DFT results

- unsupported 6-cation-layer (011) slab cleaved from ferroelectric o-HfO2 (Pca21), bare slab, polar direction along c: r²SCAN+rVV10 (remark: not checked against measurements; includes the effect of the field from its faces' net charge; it may have no barrier to the lower form; only metastable) excess stress per surface in the direction of the 5.22 Å cell edge (positive values tensile) -1.73 N/m, excess stress per surface transverse to the 5.22 Å cell edge (positive values tensile) 4.02 N/m, per-face excess shear stress magnitude along the 5.22 Å cell vector 1.64 N/m
- gas-phase DEA reaction OsS2 + e⁻ → OsS⁻ + S: CCSD(T)//ωB97X-D3(BJ) (remark: not checked against measurements; some of this molecule's thresholds have a large triples correction) thermodynamic energy threshold E_thr at 0 K 2.62 eV